1. TiNi2ZnAl4 (I4/mmm): r²SCAN electric field gradient Vzz at Ti -1.23 ×10²¹ V/m², titanium electric field gradient (EFG) asymmetry parameter 0.00, absolute value of the nuclear quadrupole coupling constant of titanium 7.37 MHz, highest Ti NQR frequency 1.58 MHz, electric field gradient Vzz at Ni -1.62 ×10²¹ V/m², nickel electric field gradient (EFG) asymmetry parameter 0.00
2. BrCl3K2Pd (Amm2): r²SCAN+rVV10 electric field gradient Vzz at K 0.42 ×10²¹ V/m², potassium electric field gradient (EFG) asymmetry parameter 0.59, absolute value of the nuclear quadrupole coupling constant of potassium 0.614 MHz, highest K NQR frequency 0.324 MHz, electric field gradient Vzz at Br 39.8 ×10²¹ V/m², bromine electric field gradient (EFG) asymmetry parameter 0.06